Simulation summary

formula	space group	case	functional	εs (AMSET input)	effective polar optical phonon energy ħω_po [meV]
GaGe2SbTe6	R3	temperature: 600, bands: hse06, carriers: holes, doping: 19	phonons at Γ and the response to a field (r2SCAN+rVV10)	31.0	16
KSnSb	R3m	temperature: 600, bands: hse06, carriers: electrons, doping: 19	phonons at Γ and the response to a field (r2SCAN)	11.8	16
RbSnSb	P63mc	temperature: 600, bands: hse06, carriers: electrons, doping: 19	phonons at Γ and the response to a field (r2SCAN)	12.0	12
MgHg3As16	P1	temperature: 600, bands: hse06, carriers: holes, doping: 19	phonons at Γ and the response to a field (r2SCAN)	19.3	9
Mg3CdSb8	C222	-	phonons at Γ and the response to a field (r2SCAN+rVV10)	18.8	16
HgCdIn4Se8	F-43m	temperature: 600, bands: hse06, carriers: holes, doping: 19	phonons at Γ and the response to a field (r2SCAN)	18.1	21
RbCuHfS3	Cmcm	temperature: 900, bands: hse06, carriers: electrons, doping: 19	phonons at Γ and the response to a field (r2SCAN)	26.9	26
ZnAu2O4	C2/m	temperature: 900, bands: hse06, carriers: electrons, doping: 19	phonons at Γ and the response to a field (r2SCAN)	10.9	38
Cu3AuO2	I4132	temperature: 600, bands: hse06, carriers: electrons, doping: 19	phonons at Γ and the response to a field (r2SCAN+U)	8.4	27
Au3TaTe4	P-43m	temperature: 600, bands: hse06, carriers: holes, doping: 19	phonons at Γ and the response to a field (r2SCAN+rVV10)	10.5	9
ScNiAs	F-43m	temperature: 300, bands: hse06, carriers: holes, doping: 19	phonons at Γ and the response to a field (r2SCAN)	19.6	34
MgTe2	Pnnm	temperature: 900, bands: hse06, carriers: electrons, doping: 19	phonons at Γ and the response to a field (r2SCAN)	12.4	30
ZnGaON	Pmc21	-	phonons at Γ and the response to a field (r2SCAN)	10.4	70
ZnWN2	P63/mmc	-	phonons at Γ and the response to a field (r2SCAN)	29.9	31
NaBaBi	P-62m	-	phonons at Γ and the response to a field (r2SCAN+rVV10)	16.9	14
GaP	Pnnm	temperature: 300, bands: hse06, carriers: holes, doping: 19	phonons at Γ and the response to a field (r2SCAN)	11.1	48
GaAlTe2	R3m	temperature: 600, bands: hse06, carriers: electrons, doping: 19	phonons at Γ and the response to a field (r2SCAN+rVV10)	9.4	30
perovskite NaSbO3	Pnma	temperature: 300, bands: hse06, carriers: electrons, doping: 19	phonons at Γ and the response to a field (r2SCAN)	12.2	60
Ag3AuIn2Ga2Te8	P2	-	phonons at Γ and the response to a field (r2SCAN+rVV10)	13.9	15
CsNaSn2Sb2	R-3m	-	phonons at Γ and the response to a field (r2SCAN+rVV10)	14.3	14
KMo2O4	P-1	temperature: 900, bands: hse06, carriers: electrons, doping: 19	phonons at Γ and the response to a field (r2SCAN)	13.1	45
BaSe2	C2221	temperature: 600, bands: hse06, carriers: electrons, doping: 19	phonons at Γ and the response to a field (r2SCAN+rVV10)	10.8	16
Si2TeS	P1	temperature: 900, bands: hse06, carriers: holes, doping: 19	phonons at Γ and the response to a field (r2SCAN+rVV10)	10.2	15
Ag2CdGeTe4	I-4	temperature: 900, bands: hse06, carriers: holes, doping: 19	phonons at Γ and the response to a field (r2SCAN)	14.2	16
La3Cu3Sb4	I-43d	temperature: 300, bands: hse06, carriers: electrons, doping: 19	phonons at Γ and the response to a field (r2SCAN)	27.5	17
full-Heusler Ru2TiSi	-	-	phonons at Γ and the response to a field (r2SCAN)	53.9	47
Tl2Ni2O7	Fd-3m	temperature: 900, bands: hse06, carriers: electrons, doping: 19	phonons at Γ and the response to a field (r2SCAN+U)	20.4	33
Sn2SbTe2	R3m	temperature: 300, bands: hse06, carriers: electrons, doping: 19	phonons at Γ and the response to a field (r2SCAN+rVV10)	111.1	15
CsNbMoTe4	Pbcm	temperature: 600, bands: hse06, carriers: holes, doping: 19	phonons at Γ and the response to a field (r2SCAN)	13.3	10
Cu2MgGeTe4	I-42m	temperature: 900, bands: hse06, carriers: holes, doping: 19	phonons at Γ and the response to a field (r2SCAN)	14.2	28
MgSb2Te4	R-3m	temperature: 300, bands: hse06, carriers: electrons, doping: 19	phonons at Γ and the response to a field (r2SCAN+D4)	59.8	20
Sn3Te2Se	Pnma	temperature: 900, bands: hse06, carriers: holes, doping: 19	phonons at Γ and the response to a field (r2SCAN+rVV10)	36.3	17